DFT results

r2SCAN ΔSCF on HSE06 geometries predicts that a Si atom (bonded to 1 O at 1.68 Å and 3 Si at 2.34 to 2.35 Å; 2.0 Å from the defect's centre; 0.7 Å into the Si from the interface) at a regular Si-Si bond with added H (charge +1; 0.1 Å into the Si from the interface) in a stack of SiO$_{2}$ on (001) silicon (remark: atoms' shifts narrowly missed their lab check; one small model of the interface; the passivant doesn't stay bonded at the defect; the named bond stays whole, and another breaks; the frozen core made Si's shifts 12% too large in test molecules) has a core-level Si 2p binding-energy shift (relative to the mean line inside the Si without the defect) of 1.44 eV. r2SCAN ΔSCF on HSE06 geometries gives a Si atom (bonded to 4 N at 1.69 to 1.90 Å; 4.9 Å from the defect's centre; 2.4 Å into the amorphous Si3N4 from the interface) at a Si dangling bond (backed by three N) with Al in place of the Si (charge 0; 1.8 Å into the amorphous Si3N4 from the interface) in a stack of SiO$_{2}$ film on Si$_{3}$N$_{4}$ (remark: atoms' shifts narrowly missed their lab check; one small model of the interface; the frozen core made Si's shifts 12% too large in test molecules) a core-level Si 2p binding-energy shift (relative to the mean line inside the amorphous Si3N4 without the defect) of 0.95 eV. r2SCAN ΔSCF gives Sc on Si's site next to a vacancy of C in 4H-SiC in P63mc (4H polytype, charge +1, on the C site with 4 Si at 1.88 to 1.90 Å and the Si site with 4 C at 1.88 to 1.89 Å, atom: Si with 3 C at 1.83 to 1.86 Å, 2.0 Å from the defect) (remark: such values missed their lab check; the frozen core may make Si's shifts 10 to 20% too large) a core-level Si 2p binding-energy shift (relative to the same site in the perfect crystal) of 0.53 eV, a core-level Si 2p binding-energy shift (relative to the mean over Si's sites in the perfect crystal) of 0.51 eV, an initial-state part of the Si 2p shift (relative to the same site in the perfect crystal) of 0.99 eV and a final-state (screening) part of the Si 2p shift (relative to the same site in the perfect crystal) of -0.46 eV. PBEsol ΔSCF on HSE06 geometries gives a Si atom (bonded to 3 O at 1.62 to 1.64 Å and 1 C at 1.96 Å; 1.0 Å from the defect's centre; 1.4 Å into the amorphous SiO2 from the interface at the C face (000-1) of 4H-SiC) at an O vacancy (charge 0; 0.6 Å into the amorphous SiO2 from the interface at the C face (000-1) of 4H-SiC) in a stack of nitrided SiO$_{2}$ on the (0001) and (000-1) faces of 4H-SiC (remark: atoms' shifts narrowly missed their lab check; one small model of the interface; a lower structure may be missing; the frozen core made Si's shifts 12% too large in test molecules) a core-level Si 2p binding-energy shift (relative to the same atom without the defect) of -0.04 eV, an initial-state part of the Si 2p shift (relative to the same atom without the defect) of 0.35 eV and a final-state (screening) part of the Si 2p shift (relative to the same atom without the defect) of -0.39 eV. r2SCAN ΔSCF on HSE06 geometries gives a Si atom (bonded to 3 Si at 2.30 to 2.34 Å and 1 Ge at 2.37 Å; 4.1 Å from the defect's centre; 6.0 Å into the Si0.75Ge0.25 from the Si0.75Ge0.25/SiO2 interface at the channel's upper face) at C on Si's site with added H (charge -1; 3.0 Å into the Si0.75Ge0.25 from the Si0.75Ge0.25/SiO2 interface at the channel's upper face) in a stack of HfO$_{2}$/SiO$_{2}$ on s-Si$_{0.75}$Ge$_{0.25}$(001) (pseudomorphic to Si) (remark: atoms' shifts narrowly missed their lab check; one small model of the interface; the alloy is an ordered stand-in; the frozen core made Si's shifts 12% too large in test molecules) a core-level Si 2p binding-energy shift (relative to the mean line inside the Si0.75Ge0.25 without the defect) of -0.58 eV. r2SCAN ΔSCF predicts that a bismuth substitutional complexed with an indium substitutional in Si (charge 0, atom: Si with 3 Si at 2.33 Å and 1 In at 2.49 Å, 2.5 Å from the defect) (remark: such values missed their lab check; one k-point can split like atoms by about 0.3 eV; the frozen core may make Si's shifts 10 to 20% too large) has a core-level Si 2p binding-energy shift (relative to the perfect crystal) of -0.49 eV, an initial-state part of the Si 2p shift (relative to the perfect crystal) of -0.43 eV and a final-state (screening) part of the Si 2p shift (relative to the perfect crystal) of -0.06 eV.